Calculated properties

[r2SCAN meta-GGA] rhombohedral ZnSiN2 in R-3m: D_calc = 3.980 g cm⁻³, average distance from each atom to its closest neighbor = 1.748 Å, lattice constant a = 3.307 Å, lattice constant c = 16.05 Å, average distance from the Si site to its 2 nearest neighbors = 1.601 Å